With DFT-PBE, we obtain for GaIn6Te6Se [R3m] (+2% biaxial strain parallel to (0001), zero out-of-plane strain) a computed VBM–CBM gap of 0.00 eV.
Calculations on Hf4VTa5Si6 [P3] with PET-OMAD-S (machine-learned potential) yield a Voigt–Reuss–Hill shear modulus of 79.90 GPa, an E_VRH of 207.4 GPa, an elastic stiffness c11 of 305.2 GPa, an elastic stiffness c12 of 147.2 GPa, an elastic stiffness c13 of 74.86 GPa and an elastic stiffness c33 of 338.9 GPa.